Simulation summary

At the r²SCAN level, the Cd_Ga defect (6-fold site) in Pt2Ga3 [P-3m1] (11.1% Cd) shows a lattice constant a of 4.301 Å, a lattice constant c of 5.232 Å, a mean distance from the doped site to its 6 nearest neighbours of 2.749 Å and a change in volume per atom of 2.371 %.
At the GGA-PBE level, the (11-20) facet of CoPd [R-3m] (4.0 Å film) shows a mean distance to the nearest neighbour of 2.477 Å, a distance between the film's outermost nuclei of 2.730 Å and a shortest distance between two atoms of 2.216 Å.
According to r²SCAN, the (101) facet of Bi2O2Te [I4/mmm] (7.6 Å film) has a surface energy of 0.4 J/m².
According to LDA, a two-dimensional (2D) nanosheet of In2SeS [R3m] (1 layer) (remark: doubtful: it includes the strain energy of another functional's geometry) has a formation energy of -0.5 eV per atom.
At the r²SCAN level, a neutral Y vacancy in YInO3 [R32] (30-atom cell) shows a net spin moment of the cell of 3 μB and a largest spin moment on one atom of 0.665 μB.
At the PBE+D3(BJ) level, the Ge_Al defect (site 1 of 2) in Ga3AlSb4 [Pm] (1 in 4) (remark: doubtful: it includes the strain energy of another functional's geometry) shows a substitution energy of 0.8 eV.
At the GGA-PBEsol level, the (100) facet of rutile GeO2 [P42/mnm] (8.9 Å film) shows a calculated band gap of 2.1 eV. Measurements on bulk GeO2 (rutile, P42/mnm) find a band gap of 4.6 eV.
At the optB88-vdW level, Bi substituting for Ti in 1T-TiS2 [P-3m1] (1 in 9) (remark: doubtful) shows a density of states within about 0.4 eV of the Fermi level of 0.228 states/eV per atom.
At the LDA level, CoAl3 [Pm-3m] shows a density of states within about 0.4 eV of the Fermi level of 0.406 states/eV per atom.
According to rev-vdW-DF2, the (001) facet of NbW2Si6 [Fmmm] (20.5 Å film) has a density of states within about 0.2 eV of the Fermi level of 0.404 states/eV per atom.
At the GGA-PBEsol level, a (10-10) film of Sc2Pb (about 9 Å thick, with Hf for the outermost Sc) shows a work function of 3.8 eV.
At the GGA-PBE level, TaCuAl2 [Fmmm] shows a lattice constant a of 5.385 Å, a lattice constant b of 5.390 Å, a lattice constant c of 8.596 Å, a density of 7.945 g/cm³, a mean distance to the nearest neighbour of 2.693 Å and a mean distance from Cu to its 12 nearest neighbours of 2.812 Å.